First-principles data

- Tl6SBr4 (space group P4/mnc, #128), point defect V_Br^×, 44-site supercell, all Δμ = 0 relative to the elemental phases: r2SCAN meta-GGA defect formation energy 3.34 eV
- intermetallic Y3Zn11 (space group C2/m, #12): r2SCAN meta-GGA electronic density of states near the Fermi level (within about 0.4 eV) 0.433 states/eV per atom